Simulation summary

near-interface Si dangling bond with three Si back-bonds at Al₂O₃/Si(001), 0.9 Å into the Si from interface 1, the upper (001) face of Si against Al2O3, total charge 0, reaction: Si• + H2 → Si-H + H by HISS + transition-state theory with a kT/h prefactor (remark: one path at one site in one model; the bonds that change differ from those named; the released atom ends up bonded, not free; the same calculation in HSE06 missed its lab check) => log10(kf/s⁻¹) with zero-point energy correction at 125 °C 1.2, log10(kf/s⁻¹) with zero-point energy correction at 400 °C 6.2, log10 kr (s⁻¹, ZPE-corrected, T = 125 °C) -6.5, log10 kr (s⁻¹, ZPE-corrected, T = 400 °C) 1.6